Computed values

- WMn$_{2}$ in P6$_{3}$/mmc: SOGGA density of states within about 0.4 eV of the Fermi level 1.254 states/eV per atom
- alpha-SnO in P4/nmm, Mn substituting for Sn, 1 in 16: DFT-LDA density of states within about 0.4 eV of the Fermi level 0.077 states/eV per atom, spin polarisation near the Fermi level 33.96 %, net spin moment of the cell 4.997 μB, largest spin moment on one atom 4.223 μB
- Ag$_{8}$Sn$_{3}$ in C2/m: TASK density of states within about 0.4 eV of the Fermi level 0.275 states/eV per atom
- La$_{2}$Pd$_{3}$AuAs$_{4}$ in P$\bar{4}$m2, neutral interstitial oxygen atom, 30-atom simulation cell: HSE06 hybrid DFT density of states within about 0.4 eV of the Fermi level 0.259 states/eV per atom
- AgCuSnTe$_{3}$ in P2$_{1}$/m, neutral interstitial hydrogen atom, 24-atom simulation cell: HSE06 hybrid DFT density of states within about 0.4 eV of the Fermi level 0.302 states/eV per atom
- WP$_{2}$ in Cmc2$_{1}$, selenium at the tungsten position, 1 in every 12 substituted: r2SCAN+rVV10+SOC density of states within about 0.4 eV of the Fermi level 0.173 states/eV per atom
- RuPt$_{2}$CuAl$_{8}$ in P422, neutral antisite ruthenium on the platinum sublattice (next to 8 Al and 2 Cu), 24-atom simulation cell: DFT (PBEsol) density of states within about 0.4 eV of the Fermi level 0.432 states/eV per atom
- Ba2Zn4InGe3 in P-4m2: BEEF-vdW density of states within about 0.4 eV of the Fermi level 0.288 states/eV per atom